Calculated properties

the reaction Al(CH2CHCH2)(N(CH3)2)2* → Al(N(CH3)2)2* + CH2CHCH2* on Al/Co-terminated CoAl(110) was studied in rev-vdW-DF2, where its transition-state Al–C bond length for the bond being broken equals 2.52 Å, its rigid-slab imaginary frequency at the first-order saddle point, given as a positive number equals 133 cm⁻¹, its net adsorbate charge at the transition state from Bader analysis equals -0.38 e and its zero-point energy correction to the forward activation energy equals -0.03 eV.